| formula | space group | case | functional | relative energy taking the Pm atomic ordering with 50% unlike-species pairs as zero [meV atom⁻¹] |
|---|---|---|---|---|
| In3GaAl2N6 | Pm | Pm configuration, 38% heteroatomic pairs | PET-MAD-S 1.6 (machine-learned potential) | -0.179 |